DFT results

r2SCAN meta-GGA gives interstitial Ge in amorphous SiO₂ (charge state +3, averaged over the lowest-energy site in each cell) (remark: a learned potential made the glass; charge or spin leaves the guest in some cells) a Bader charge of Ge of 1.78 e and a total magnetic moment of 1 μ_B.
scalar-relativistic r2SCAN predicts that an isolated H⁰–Mg⁰ atom pair (spin-polarized (unrestricted), lowest state found) has an expectation value of S² at a separation of 0.05 Å of 0.76, an expectation value of S² at a separation of 0.07 Å of 0.76, an expectation value of S² at a separation of 0.1 Å of 0.76, an expectation value of S² at a separation of 0.125 Å of 0.76, an expectation value of S² at a separation of 0.15 Å of 0.76 and an expectation value of S² at a separation of 0.2 Å of 0.76.
PBE0-D3(BJ) predicts that the gas-phase reaction [GaH2I]2 → 2 GaH2I (remark: not checked against measurements) has a ΔH_diss at 298 K of 99.8 kJ mol⁻¹ and a ΔS(298 K, 1 bar) for the reaction of 162 J/(mol K).
LDA on r2SCAN+rVV10 geometries predicts that a shorted capacitor of tetragonal (P4mm) BaTiO3 (001) between RuO2-ended SrRuO3(001) electrodes (17 cation planes thick, ending in BaO, cubic perovskite SrRuO3 strained to fit the film, abrupt single-domain model, with Ca in place of all the outermost cations at its top interface, at the top electrode) (remark: the same calculation in r2SCAN+rVV10 missed its lab check; sensitive to spin; a band edge may be pinned at the Fermi level; a band edge is near the Fermi level in r2SCAN+rVV10, so carriers may spill into the film; includes any change in the interface's bonding) has a change in electron Schottky barrier height on polarization reversal (P away from minus toward the electrode) of 0.64 eV.
HSE06 hybrid DFT predicts that the point defect Cr_Bi in rhombohedral bismuth telluride (space group R3̄m) (chemical potentials referenced to the elemental phases) (remark: a hybrid suits this metal reservoir poorly; not checked against measurements) has a formation energy (EF = Eg/2) of -0.33 eV, a thermodynamically stable charge state at EF = E_VBM + Eg/2 of 0.00 e, a formation energy in the 0 charge state with the Fermi level at the valence band maximum of -0.33 eV and a formation energy in the -1 charge state with the Fermi level at the valence band maximum of 0.23 eV.
PBE0-D3(BJ)//ωB97X-D3(BJ) gives dissociative electron attachment to gas-phase WCl₃Br yielding WCl₂Br⁻ + Cl (remark: not checked against measurements) a thermochemical threshold Eth(0 K) of 1.99 eV.
rev-vdW-DF2 gives I in place of one Si atom 2.1 Å below the Sc-terminated ScSi(010) surface (axes c < a < b) (remark: this method missed its lab check on pure metals) an I_Si defect formation energy with chemical potentials fixed by gas-phase HI minus ½ H₂ for I and the elemental solid for Si of 1.54 eV and an energy change on moving the impurity to this site from an equivalent site 5.4 Å below the surface of -0.37 eV.
r2SCAN + one-dimensional multiphonon theory with HSE06 coupling predicts that the V_Zn-V_O associate in InGaZnO₄ (IGZO) (space group P2/m) (no cation disorder, O site with first shell of 2 Ga + 2 Zn at mean distance 1.99 Å, net spin moment 1 μB in charge state +1 and 0 μB in charge state 0) (remark: one charge is never the lowest (negative U); other routes probably dominate; depends on where the coupling is taken; such values missed their lab check badly, and real capture can be far faster) has a direct multiphonon electron capture cross-section at room temperature, charge state +1 of 4.2e-22 cm².
scalar-relativistic r2SCAN predicts that an isolated Tl⁰–Bi⁰ atom pair (spin-polarized (unrestricted), lowest state found) has a Nα − Nβ at R = 1.1 Å of 0.00, a Nα − Nβ at R = 1.2 Å of 0.00, a Nα − Nβ at R = 1.3 Å of 0.00, a Nα − Nβ at R = 1.4 Å of 0.00, a Nα − Nβ at R = 1.5 Å of 0.00 and a Nα − Nβ at R = 1.6 Å of 0.00.
RPBE//r2SCAN+rVV10 gives the reaction Si-H* + MgCp2 → Si-Mg(C5H5)* + CpH (ligand exchange on a hydrogen-ended surface) on H-terminated Si(111) (one H per surface Si atom) (simulation box cross-sectional area: 1.15 nm2) (remark: not checked against measurements) a forward barrier from the adsorbed state of 1.84 eV, an energy of the transition state with respect to the infinitely separated reactants of 2.11 eV, a reverse energy barrier from the product state before desorption of 1.21 eV and an overall barrier for reaction and desorption, taken as the largest uphill energy difference from any earlier to any later state of 2.11 eV.
r2SCAN on r2SCAN+rVV10 geometries predicts that a C atom (in C8H24N4Ta; bonded to 3 H and N; one of 8 alike) of the adsorbed product of the step N-H* + Ta(NMe2)5 → N-Ta(NMe2)4* + HNMe2 on β-Si₃N₄(0001) slab terminated by 6.0 NH₂ and 6.0 NH per square nanometer of surface (adsorbate coverage of 0.67 per nm²) (remark: the product may have lower forms) has a net Bader charge of the carbon atom in the ground state of 0.40 e, a final-state Bader charge of C, including the core-hole charge of -0.77 e, an adsorbate Bader electron gain in the core-hole state (overstates charge transfer) of 0.12 and a peak-to-peak variation of the initial-state carbon 1s shift among like atoms of 0.50 eV.
transition-state theory on HSE06-D3(BJ)//r2SCAN+rVV10 predicts that the reaction [C4H9S]* + MoO2Cl2 → Cl* + [C4H9S]MoO2Cl at a full inhibitor layer of butanethiol (bound by BuSH + OH* → C4H9S* + H2O; 4.1 per nm²), less one molecule per cell, on amorphous WO₃ surface bearing 4.1 OH groups per square nanometer, a model of the native oxide on W metal (surface cell area 1.46 nm², p = 10 Pa) (remark: not checked against measurements; from a constrained structure, not a true saddle; one patch of a glass that a learned potential made; with estimated vibrations) has an Ea(from adsorbed state, 400 °C) in the Arrhenius rate law of 0.89 eV, a log10 of the rate constant from the adsorbed state in s⁻¹ at 400 °C of 6.6 and a base-10 logarithm of the reactive sticking coefficient, 400 °C of -4.0.